Computed values

FeScO2Cl2 (Pmm2) / r²SCAN+U+rVV10 / Fe 3d orbital occupancy per atom: 5.7 / occupied Fe 3d band center relative to the valence band maximum: -5.59 eV / Sc 3d orbital occupancy per atom: 1.2 / occupied Sc 3d band center relative to the valence band maximum: -2.53 eV / O 2p orbital occupancy per atom: 5.1 / occupied O 2p band center relative to the valence band maximum: -2.47 eV
Na2Ce3Br8 (P1) / r²SCAN+U / electron eff. mass (7° off the (100) normal): 29 mₑ
Zr2Co (Cmcm) / r2SCAN / absorption cross section per unit volume of a small sphere in water from 400 to 700 nm: 12 μm²/μm³ / absorption cross section per unit volume of a small sphere in water from 700 to 1350 nm: 4.3 μm²/μm³
C26H16N4O4 (P-1) / r²SCAN+rVV10 / N 2p orbital occupancy per atom: 3.4 / occupied N 2p band center relative to the valence band maximum: -4.12 eV
Sr3La3ScSe8 (R-3m) / r²SCAN+rVV10 / unscreened plasma energy of the conduction electrons: 2.67 eV / smallest eigenvalue of the unscreened plasma frequency tensor: 2.58 eV / first (lowest) plasmon energy: 1.20 eV / width of the transparent window on the high-energy side of the plasmon: 0.48 eV / absorptance averaged over the solar spectrum in the opaque limit: 75 % / T_vis of a 10 nm film: 89 %
Ba2FeO4 (Pnma) / r²SCAN+U / ∂Eg/∂p: -1.7 meV/GPa / computed band-gap deformation potential dE_g/d ln V: 0.11 eV / computed volume deformation potential of the minimum direct band gap: -0.10 eV / relative change in magnetic moment per unit volumetric strain, (dM/M)/(dV/V): 0.12 / bulk modulus: 64.7 GPa
Cs4PbCl6 (R-3c) / r²SCAN+rVV10 / occupied Cl 3p band center relative to the valence band maximum: -1.42 eV
Cs2LaPrS4 (P2/m) / r²SCAN+rVV10 / hole effective mass mh* at 3° from [100]: 1.1 mₑ / hole mass along the b-axis: 1.1 mₑ / hole effective mass at 3° from the c* axis: 2.7 mₑ
Ti4SnC2Sb (P-6m2), 119Sn Mössbauer spectrum / r2SCAN / δ(Sn) relative to CaSnO3 or SnO2: 2.05 mm/s / QS(Sn): 2.51 mm/s / principal EFG component Vzz at the Sn site: -30.3 ×10²¹ V/m² / (Vxx − Vyy)/Vzz at the Sn site: 0.00
TlThSe2Cl (P21/m) / r²SCAN+rVV10 / formation energy: -1.67 eV atom⁻¹
AgAu4Zn2Al (R-3m) / r2SCAN / K0: 127 GPa
MnFeSi (P3m1) / r2SCAN / real part of the relative permittivity at 633 nm: 14 / Im(ε) at 633 nm: 22
Li2CaMoF8 (I-4) / r²SCAN+U shifted to the HSE06 gap / RI (long-wavelength limit): 1.59 / ion-clamped dielectric constant: 2.54 / RI at 589 nm: 1.61 / static electronic birefringence: 0.015 / birefringence value (Δn) at λ = 589 nm: 0.016 / reciprocal dispersive power: 44
YNi4Cu8 (I4/mmm) / r2SCAN / cell volume per atom: 12.4 Å3/atom
EuPtAs (I41md) / r2SCAN / PDOS(EF) of europium 5d orbitals per eV per atom of Eu: 0.22 / PDOS(EF) of europium 4f orbitals per eV per atom of Eu: 1.28 / PDOS(EF) of platinum 5d orbitals per eV per atom of Pt: 0.25 / PDOS(EF) of arsenic 4s orbitals per eV per atom of As: 0.017 / PDOS(EF) of arsenic 4p orbitals per eV per atom of As: 0.35
Mn2F7 (P-1) / r²SCAN+U+rVV10 / dNN(Mn–F): 1.71 angstrom